Calculated properties

At the LDA (CP2K, unrelaxed, minimal basis) level, the Rh Σ27(115) GB with F segregated to both the large- and small-volume substitutional sites shows a GB resistance-area product (RA) of 0.5623 fΩ m².

At the PET-MAD (a learned potential) level, the B jump along Si⁰–Si³⁺–O at Si(001)/SiO2 with interface roughness (entry 19, d_Si–Si = 2.35 Å, θ_Si–O–Si = 140°) shows an energy difference for the hop (final minus initial) of 0.729 eV and an E_m of 2.00 eV.

At the PET-MAD (a learned potential) level, Pt diffusion (q = +1) along Si⁴⁺–O–Si⁴⁺ in a-SiO2 (model A, crossing 24, ∠Si–O–Si = 137°) shows an energy difference for the hop (final minus initial) of -0.158 eV and an E_m of 0.692 eV.

According to PET-MAD (a learned potential), a Σ7(123) grain boundary in W with F at interstitial site 1 in a 2-fold supercell has a GB segregation energy E_seg per defect of -3.37 eV and a grain boundary excess volume of 0.442 Å.

According to the mean of r²SCAN and BEEF-vdW, oxygen on a monolayer of Ti on V(110) at +4% strain has an E_ads(O) at 1/4 ML of -5.73 eV, an adsorption-induced work-function shift ΔΦ at θ = 1/4 ML of -0.24 eV and an energy to exchange the top two layers with adsorbed oxygen of 0.53 eV per atom.

At the r²SCAN (our DFT code, on a learned potential's structure) level, the Σ = 11 (332) boundary in rhodium shows a GB resistance-area product (RA) of 0.3374 fΩ m².

At the LDA (VASP, on a learned potential's structure) level, a Σ5(310) grain boundary in Cu with C in hole 1 shows a GB segregation energy E_seg per defect of -0.8 eV and a grain-boundary energy γ_GB of 0.406 J m⁻².

According to the mean of r²SCAN and BEEF-vdW, O/Co(0001) has an E_ads(O) at 1/4 ML of -2.59 eV, an adsorption energy of oxygen on increasing the coverage from 1/4 to 1/2 ML of -1.70 eV, a ΔE_ads(O, 1/2 → 1 ML) of -0.842 eV, an out-of-plane O vibration frequency at 1/4 monolayer of 503 cm⁻¹ and an energy to exchange the top two layers with adsorbed oxygen of 0.00 eV per atom.

At the PET-MAD (a learned potential) level, lead diffusion via the Si¹⁺-O-Sn route with tin substituted for Si⁴⁺ in model A of the Si(110)/SiO2 interface (across path 8, Si-O-Si bond angle 135°) at a strain of -0.1% shows an E_form vs. the atom in crystalline Si of -1.39 eV and an energy difference for the hop (final minus initial) of 0.821 eV.

At the ωB97M-V (Psi4, def2-TZVPD) level, the process in which HF and H2O jointly react with F3Si-OH shows an E_act of -0.163 eV and an E_rxn of -0.298 eV.

At the HSE06 with spin–orbit coupling level, B for Si in plane 3 (site 1, with 4 Si as neighbours) at a contact of amorphous Ti0.50Si0.50 on Si, sample 11 shows a segregation energy E_seg from the bulk of -0.99 eV and an electron injection barrier shift of 0.359 eV.

At the LDA (SIESTA, on a learned potential's structure, single-ζ) level, a Σ3(110) twist grain boundary in Mo with O substituted at both the loose site and the tight site shows a GB resistance-area product (RA) of 1.302 fΩ m².